| formula | symmetry | system | theory | γ_surf [J/m^2] |
|---|---|---|---|---|
| Ir3Si4 | Pnma | (001) surface, ending in Si over Ir (out of IrSi), half a plane of Ir, Si, Si, Si (out of IrSi), Ir and Si | DFT-r2SCAN | 1.97 |